{"compound": "pristine Ir(111)", "system": "surface Ir atom (bonded to 9 Ir, and to N of the adsorbate; 0.1 Å above the adsorbate-free surface's top heavy atom) beside reacted SiH2(NHtBu)2 (split into C8H20N2Si (on Ir) and 2 × H (on Ir)), adsorbed at a surface density of 0.63 × 10¹⁴ per cm²", "method": "RPBE ΔSCF on r2SCAN+rVV10 geometries", "remark": "its lab check passed, but had no case like this; other products may be lower", "core-level Ir 4f7/2 binding energy (from the Fermi level, calibrated to one measured line) [eV]": 60.62, "core-level Ir 4f7/2 binding-energy shift (relative to the substrate's own line) [eV]": -0.18}